DFT results

When the etch step H2O2(g) → H2O (near the surface, with no covalent bond to it) + O (on its neighbour Si and the site's own Si), with the surface's Si-Si (the named bond) parted (the first reaction of H2O2 near the Si-Si back bond of (*Si)2SiF2; once the site has reacted with 1 HF) on H-terminated Si(111) with one H per top-layer Si atom (1.15 nm² slab cell) is calculated with transition-state theory on HSE06-D3(BJ)//r2SCAN+rVV10 (remark: r2SCAN+rVV10 missed its lab check on barriers; another bond may react more easily), the log10 of the reaction rate per free site (s⁻¹) from the gas at 1 Torr and 25 °C is -5.7, the log10 of the reaction rate per free site (s⁻¹) from the gas at 1 Torr and 250 °C is -2.6, the log10 of the reaction rate per free site (s⁻¹) from the gas at 1 Torr and 600 °C is -0.7, the base-10 logarithm of the forward rate constant in s⁻¹ at 25 °C, with the adsorbed state as the initial state is 0.8 and the base-10 logarithm of the forward rate constant in s⁻¹ at 250 °C, with the adsorbed state as the initial state is 5.4.